When the reaction Si2Cl6 → Si2Cl5* + Cl* at a full inhibitor layer of butanethiol (bound by BuSH → C4H9* + S* + ½ H2; 2.7 per nm²) on pristine W(110) (surface cell area 1.48 nm²) is calculated with r2SCAN+rVV10 (remark: an unconfirmed saddle), the shortest of the 3 reacting Cl–Si distances at the transition state is 2.05 angstrom, the maximum reacting Cl-Si separation at the transition state among 3 is 2.22 angstrom, the reacting Si-W distance at the transition state is 4.13 angstrom, the reacting Cl-W distance at the transition state is 2.64 angstrom and the saddle-point distance dTS between the reacting Si atoms is 2.40 angstrom.